First-principles data

Calculations on F on O's site in monoclinic HfO2 (space group P21/c) (charge 0, spin 1/2, on the O site with 3 Hf at a mean 2.08 Å, about C1 symmetry, nucleus: Hf with 6 O at 2.07 to 2.27 Å and 1 F at 2.21 Å, with the most spin) with r2SCAN on HSE06 geometries (remark: hardly checked against measurements for such a metal; the orbital term is left out, and may be large; the isotropic part lacks core polarization) yield a ¹⁷⁷Hf isotropic hyperfine parameter a$_{iso}$ of -13.9 MHz and a ¹⁷⁷Hf dipolar HFC A$_{dip}$ (A∥ = A$_{iso}$ + 2A_dip) of 5.43 MHz.